Simulation summary

Q: What does DFT-LDA give for CoPd5 [#65] (spiral magnetic structure, 120° turn angle) (remark: doubtful)?
A: The total energy relative to the calculation initialised with parallel magnetic moments is 130.7 meV per Co atom.

Task: estimate the GGA-PBEsol result for PtCo2 [#227] (tetrahedral magnetic structure) (remark: doubtful).
Answer: total energy relative to the calculation initialised with parallel magnetic moments 230.3 meV per Co atom